First-principles data

Formula  Symmetry  System  Method  Remark  Result
C2H6 adsorbed on Si(111), with one Cl on each top Si atom  -  coverage 0.87 per nm², intact  r2SCAN+rVV10  not checked against measurements  E_ads (negative for stable adsorption) -0.16 eV
TiAl  P4/mmm  L10 structure, under a constant hydrostatic tension of 2 GPa, in tension along [001], other stresses relaxed, stress and strain counted from the hydrostatic state  RPBE  not checked against measurements; in r2SCAN an instability sets in before the peak  theoretical tensile strength, taken at the first true-stress peak 24.3 GPa; engineering tensile strain at peak stress 35 %
amorphous In-Zn oxide (In:Zn = 5:1)  -  O atom (bonded to 2 In and 1 Zn; to 2 In and 2 Zn without the defect; 2.74 Å from the defect) at an O vacancy holding one H (charge +1; as H on metal; the missing O was bonded to 4 In; nearest metals In at 2.0 Å, In at 2.3 Å, In at 2.5 Å, In at 2.9 Å and Zn at 3.4 Å)  HSE06 on r2SCAN geometries  such values missed their lab check; a learned potential made the glass  ¹⁷O quadrupole coupling constant (C_Q) 4.72 MHz
GaF3(01-12) at its fivefold site  -  ligand transfer F* + BBr3 → Br* + BFBr2, which hands Br to a top Ga atom (originally bonded to 5 F), 2.01 nm² cell  ωB97M-V//r2SCAN+rVV10  not checked against measurements  reactant adsorption energy before reaction (negative means binding) -1.28 eV; ΔE_rxn (separated reactants → separated products) -0.93 eV; ΔE from separated reactants to adsorbed products, prior to desorption -1.29 eV; E_des of the gaseous product 0.36 eV
amorphous In-Ga-O with In:Ga = 1:5  -  Ga atom (with a share of the trapped electrons; neighbours O at 1.94, 1.98, 2.04 and 2.10 Å; nearest metal Ga at 2.55 Å; 1.72 Å from the defect) at an O vacancy (charge 0; the missing O was bonded to 3 Ga; nearest metals Ga at 1.4 Å, Ga at 1.7 Å, Ga at 2.8 Å, Ga at 3.1 Å and Ga at 3.3 Å)  r2SCAN  a learned potential made the glass; includes a lasting rearrangement of the glass  change in s-orbital occupation in the atomic sphere relative to the same atom in the defect-free structure 0.10
amorphous In-Ga-Zn oxide (In:Ga:Zn = 3:2:1)  -  O atom (neighbours Ga at 1.88 Å (which has 4 O), In at 2.09 Å (6 O), In at 2.28 Å (5 O)), defect-free, quenched sample 5, 1 eV broadening, energy scale calibrated to ZnO's measured peak  LAK with a full core hole on r2SCAN geometries  such values missed their lab check; a learned potential made the glass  O K-edge absorption onset at a cross section of 0.25 Mb 531.55 eV; O K-edge absorption centroid position in the 528–548 eV window 538.02 eV; O K-edge XAS peak position (1st of 2 peaks) 533.5 eV; O K-edge photoabsorption peak location (no. 2 of 2) 536.7 eV
ordered Hf0.5Zr0.5O2  Pc  C on the O site adjacent to Ti on the Hf site, polar orthorhombic phase, Hf and Zr in alternate (001) planes, charge +2, on the O site with 2 Hf at 2.04 to 2.13 Å and 1 Zr at 2.17 Å, atom: O with 1 C at 1.46 Å, 1 Ti at 2.03 Å, 1 Zr at 2.35 Å and 1 Hf at 2.64 Å, 1.5 Å from the defect  HSE06 ΔSCF on r2SCAN geometries  such values missed their lab check  oxygen 1s core-electron binding energy minus its value at the same site in the defect-free lattice 1.81 eV; O 1s binding energy minus its site-averaged value in the defect-free lattice 1.57 eV
Rh(hfac) adsorbed on Rh(100)  -  hfac: hexafluoroacetylacetonate  rev-vdW-DF2  this method missed its lab check; a bond is so stretched that an adsorbate may be little more than its pieces  formation energy E_f with respect to solid rhodium and gaseous H2O, CH4, HF and H2 8.76 eV
am-HfO2 with a surface OH concentration of 6.7 per nm²  -  N atom (bonded to 2 C and Al) of intact adsorbed Al(NMe2)3, at a coverage of 0.84/nm²  HSE06 ΔSCF on r2SCAN+rVV10 geometries  not checked against measurements; one small patch, and a learned potential made the glass; at best metastable, as a reacted form is lower  N 1s core-level shift (CLS) with respect to nitrogen bonded to 2 C and one Al in the free tris(dimethylamido)aluminium molecule -0.97 eV
amorphous In-Ga-Zn oxide (In:Ga:Zn = 5:1:3)  -  O atom (bonded to 3 In and 1 Zn; 3.73 Å from the defect) at interstitial H (charge -1; as H on metal; nearest metals Zn at 1.7 Å, In at 1.9 Å, Zn at 2.6 Å, In at 3.2 Å and In at 3.3 Å)  HSE06 on r2SCAN geometries  such values missed their lab check; a learned potential made the glass; usually not the lowest form at this charge; includes a lasting rearrangement of the glass; the sign means little, as η is near 1  ¹⁷O quadrupole coupling constant (C_Q) -2.91 MHz
a-In–Ga–Zn–O with cation ratio In:Ga:Zn = 4:1:1  -  Ga atom (bonded to 4 O; 3.98 Å from the defect) at an O vacancy (charge 0; the missing O was bonded to 2 In, 1 Ga and 1 Zn; nearest metals Zn at 1.7 Å, Ga at 1.7 Å, In at 2.4 Å, In at 2.4 Å and Ga at 3.3 Å)  LAK on r2SCAN geometries  such values missed their lab check; a learned potential made the glass  ⁷¹Ga QCC (C_Q) 9.5 MHz
amorphous In-Zn-O with In:Zn = 1:1  -  Zn atom (bonded to 4 O; 3.85 Å from the defect) at an O vacancy with one H 2.3 Å away (charge -1; as H on metal; the missing O was bonded to 1 In and 3 Zn; the metals nearest to the vacant site are In at 1.5 Å, Zn at 1.7 Å, Zn at 1.9 Å, Zn at 2.4 Å and Zn at 3.4 Å)  r2SCAN  such values missed their lab check; a learned potential made the glass; it may ionize in a larger cell; metals trap two of the electrons, and in HSE06 such forms are almost never as stable as charge +1  ⁶⁷Zn NMR quadrupolar coupling parameter C_Q -19.2 MHz; electric-field-gradient (EFG) asymmetry η 0.58